Calculated properties

monoclinic HfO2, Rh on the Hf site (Rh_{Hf}), total spin moment of 1 μB in the 0 charge state and 0 μB in the -1 charge state | r²SCAN + one-dimensional multiphonon theory with HSE06 coupling (remark: the host also self-traps holes; from an extrapolated curve; other routes probably dominate; such values missed their lab check badly, and real capture can be far faster) | σ_p(T = 300 K) for direct multiphonon capture of a hole at a defect of charge -1: 6.3e-16 cm²
Si_Zn + H near the interface of amorphous Al2O3 on amorphous InGaZn4O7, 2.6 angstroms inside the InGaZn4O7 (amorphous) from interface 1 | HISS (remark: one site in one model; the glass itself may hold the carrier; includes a wider rearrangement of the stack; the same calculation in HSE06 missed its lab check) | ε(+3/+1) − E_VBM, a-InGaZn4O7: 2.81 eV
InGaZnO4 (amorphous, quench rate = 3 K/ps), O atom (bonded to 2 In, 1 Ga and 1 Zn; 3.45 Å from the defect) at interstitial H (charge -1; as H on metal; nearest metals Zn at 1.6 Å, Zn at 1.8 Å, Ga at 2.8 Å, Ga at 3.0 Å and In at 3.1 Å) | DFT-r2SCAN (remark: such values missed their lab check; a learned potential made the glass; usually not the lowest form at this charge) | C_Q(¹⁷O): 2.30 MHz | quadrupolar asymmetry parameter η_Q: 0.66
Sn at the coincidence interface of Cu(111) with bcc Ta(110), one solute atom per 0.78 nm², matched at 14:10 surface cells, rotated by 10.2°, Ta strained by 3.1% and -2.7% | DFT-r2SCAN (remark: not checked against measurements; an idealized interface, with no sites tried inside the Ta) | solute segregation energy to the lowest-energy site from a substitutional site in bulk Cu (negative if bound): -0.49 eV
the reaction OH* → H* + O* on Rh(111) precovered with 6.0 CH3C per nm², 1.01 nm² cell | harmonic transition-state theory on rev-vdW-DF2 (remark: this method missed its lab check on clean surfaces' barriers) | log10 k_f(200 °C) in s⁻¹: 4.8 | log10 k_f(300 °C) in s⁻¹: 6.3 | log10 k_f(400 °C) in s⁻¹: 7.3 | log10 k_b (s⁻¹ per site, unit coverages) at 300 °C: 3.9
bare W(110), reaction HfCl4 → HfCl3* + Cl* at a full inhibitor layer of trimethoxy(phenyl)silane (bound by SiPh(OMe)3 → SiC9H13O3* + ½ H2; 1.3 per nm²), less one molecule per cell,, 1.48 nm² cell, gas at 10 Pa | transition-state theory on optB88-vdW//r²SCAN+rVV10 (remark: not checked against measurements; with estimated vibrations) | Arrhenius activation energy referenced to the adsorbed state at 250 °C: 0.11 eV | decadic logarithm of the rate coefficient in s⁻¹ for reaction out of the adsorbed state at 250 °C: 12.0 | log k_b (base 10, backward reaction, s⁻¹) at 250 °C: 12.0 | log10(r_fwd / s⁻¹) per site at 250 °C, reverse reaction neglected: 4.1
Cu (Fm-3m), Ti-P pair (Ti on Cu's site and P on Cu's site), 108-site supercell, 2.52 Å apart, on lattice sites 2.53 Å apart, sharing 4 host neighbours | DFT-r2SCAN | relaxation volume change ΔV_rel on pairing: 0.2 Å3 | maximum host-atom displacement: 0.09 Å | Bader charge on Ti: 1.39 e | d_min(Ti-Cu): 2.57 Å | distance of the titanium atom from its nominal lattice position: 0.08 Å | Bader charge on P: -0.69 e
Nb(110) with 3.3 F/nm² on the terrace, etch step *NbO + *F → NbOF(g) (the Nb is an adatom, and takes F from the terrace), in-plane supercell area: 1.23 nm2 | RPBE//r²SCAN+rVV10 (remark: not checked against measurements; its electronic state is in doubt) | ΔE_r for forming the adsorbed products, before they desorb: 0.01 eV | E_rxn to the adsorbed product (lowest-energy configuration found): -0.39 eV
amorphous indium-gallium oxide (1:1 In:Ga), defect-free, melt-quenched sample 2 | LAK ΔSCF on r²SCAN geometries (remark: such values missed their lab check; a learned potential made the glass) | change in the average core-level separation E_b(O 1s) − E_b(In 3d) compared with the In2O3 crystal: 0.09 eV | change in the average O 1s − Ga 2p binding energy difference relative to crystalline β-Ga2O3: -0.34 eV
interstitial nitrogen impurity just beneath the (111) face of iridium, 1.7 N nm⁻², minimum-energy subsurface site no deeper than 2.15 Å | r²SCAN+rVV10 on rescaled rev-vdW-DF2 geometries (remark: the same calculation in rev-vdW-DF2 missed its lab check on pure metals) | nitrogen absorption energy (gas reference: NH3 minus 3/2 H2, negative for exothermic uptake): 2.68 eV | energy with respect to surface-adsorbed N: 1.99 eV
bond-switching model of amorphous SiO2 at normal density, reaction Si-O + H2O → Si-OH + H-O of one molecule with one Si-O bond, attack on Si bonded to 4 O, cleaving one typical 1.62 Å bond to O that bridges 2 Si at 157° | rev-vdW-DF2 on r²SCAN+rVV10 geometries (remark: the same calculation in r2SCAN+rVV10 missed its lab check on reaction energies; the glass is a bond-switching model) | overall reaction energy from the free gas molecule and guest-free glass to the product (negative if downhill): 0.49 eV
amorphous mixed oxide of indium, gallium and zinc in the atomic proportions 2:1:1, Ga atom (bonded to 4 O at 1.80 to 1.96 Å), defect-free, melt-quenched sample 2 | HSE06 on r²SCAN geometries (remark: such values missed their lab check; a learned potential made the glass) | C_Q (e²qQ/h) of ⁷¹Ga: 22.1 MHz
[FeF4(H2O)2]− in water, octahedral coordination, spin sextet | B3LYP-D4/C-PCM with 12 explicit outer waters | average Fe–F bond length: 1.936 Å | mean Fe–O(water) bond distance: 2.112 Å | H-bond count with outer waters (solute as donor): 4 | total number of HBs accepted from the outer solvating waters: 6
one Ru atom on free-standing monolayer 1H-MoS2 with Nb in place of one Mo | rev-vdW-DF2 on r²SCAN+rVV10 geometries (remark: the same calculation in r2SCAN+rVV10 missed its lab check) | E_b at the lowest-energy site, relative to the free atom (positive = bound): 4.11 eV | transition-state energy for penetration relative to the free atom: -1.12 eV | energy change from an adatom on the pristine sheet to the most stable site: -0.91 eV | energy of the penetration transition state referenced to the adatom on the pristine sheet: 2.08 eV
MgO:Ca (rock salt, 4 Ca_Mg in 16 f.u.), one quasi-random atomic arrangement, lattice vectors frozen at their stress-free values, symmetry P1, pseudo-cubic axes a, b, c from shortest to longest, one domain at 0 K | DFT (LDA) (remark: not checked against measurements; r2SCAN+rVV10 misses the rise in permittivity seen in real (Be,Mg)O films) | differential permittivity along c averaged over fields from −1 to +1 MV/cm: 14.9 | change in c-axis polarization from 0 to 1 MV/cm: 1.23 μC/cm2 | ESD at 1 MV/cm along c: 0.62 J/cm³
gas-phase dissociative ionization e⁻ + Sn(OMe)2 → Sn(OMe) + OCH3⁺ (rearranged) + 2 e⁻ | B2GP-PLYP-D3(BJ)//ωB97X-D3(BJ) (remark: not checked against measurements) | thermodynamic threshold (T = 0 K): 10.74 eV
diamond cubic Si (Fd-3m), interstitial Ti, net spin 2 μB at charge +2 and 3 μB at charge +1 | HISS (remark: this level is far from its measurements; such values missed their lab check) | FWHM at 0 K of the luminescence from electron capture by a centre of charge +2: 0.10 eV | emission FWHM at 0 K for hole capture in charge state +1: 0.10 eV
one Ta atom on a substrate-free 1T-PtS2 single layer with an isolated S vacancy in the upper atomic plane of S | HSE06+rVV10 on r²SCAN+rVV10 geometries (remark: not checked against measurements; may not be converged; a trap on the path costs more to leave; from below, a trap on the path costs more to leave; assumes that the spin changes freely) | energy barrier for penetration through the sheet from above, measured from the landing site: 3.75 eV | E_a for penetration of the sheet from below, from the landing site: 0.13 eV
amorphous Al2O3 with 7.2 OH per nm², N atom (bonded to 2 C and Si, and to Al of the surface) of intact adsorbed SiH2(NMe2)2, coverage 0.90 per nm² | HSE06 ΔSCF on r²SCAN+rVV10 geometries (remark: not checked against measurements; one small patch, and a learned potential made the glass; the surface is metastable, as it has a lower form) | core-level N 1s binding-energy shift (relative to N bonded to 2 C and Si in gaseous SiH2(NMe2)2): 0.86 eV
GaN with Si3N4 films on its polar faces, Si atom (bonded to 4 N at 1.71 to 1.77 Å; 5.1 Å into the amorphous Si3N4 from the interface at the N face (000-1) of GaN) in a stack | DFT-HSE06 (remark: one small model of the interface) | q_Si (IAO, ground state): 1.49 e
PhSH adsorbed on Ru(0001), with a quarter layer of O in hcp hollows (2×2), non-dissociative adsorption, θ = 0.99 nm⁻² | rev-vdW-DF2 (remark: not checked against measurements; at best metastable, as a reacted form is lower in r2SCAN+rVV10) | adsorption energy (negative if bound): -1.60 eV
Ruddlesden-Popper Ba3Zr2O7, (001) film at 0% biaxial strain, space group I4/mmm | HSE06 on r²SCAN+rVV10 geometries (remark: not checked against measurements; functionals give different space groups) | computed energy band gap: 4.7 eV
aqueous cleavage of the Sn-O bond of Sn(OH)3-OSn(OH)2CH3 (a cluster model of a tin-oxo resist) by HF with H3O⁺, route starting with metal binding of the new group, in 1 M pre-associated etchant with 3 extra explicit solvent waters | PBE0-D3(BJ)/SMD//B3LYP-D4 (remark: this method missed its lab check; includes the metal's uptake of water; the metal may hold too few waters; forms with a further bridge, which can be much lower, were left out) | ΔG(separated reactants → reactant complex) at 25 °C: -76.7 kJ mol⁻¹ | Gibbs free energy change at 25 °C from the separated reactants to transition state 1 (Sn-F bond-forming step): -34.9 kJ mol⁻¹ | Gibbs free energy at 25 °C of intermediate Int1 (after the metal binds a new ligand other than water, before bond cleavage) referenced to the infinitely separated reactants: -87.8 kJ mol⁻¹ | TS2 free energy vs. free reactants (2 H transfers, 25 °C): -74.3 kJ mol⁻¹ | Gibbs free energy of the second intermediate (bond intact, new non-water ligand on the metal) relative to the separated reactants at 25 °C: -96.0 kJ mol⁻¹ | ΔG‡ for Sn-O bond cleavage via TS3 measured from the separated reactants at 25 °C: -63.8 kJ mol⁻¹
CH3CHCH2(ads) on hex. MoSi2(10-11) (Si-term.) | detailed balance with unit sticking on optB88-vdW//rev-vdW-DF2 (remark: the same calculation in rev-vdW-DF2 missed its lab check on binding energies) | lg(k_des/s⁻¹) at T = 200 °C: 4.0 | lg(k_des/s⁻¹) at T = 300 °C: 6.4 | lg(k_des/s⁻¹) at T = 400 °C: 8.1